{"compound": "CdZn4S2Se3", "space_group": "R3m", "method": "r2SCAN meta-GGA", "volume [Å³ per atom]": 22.6}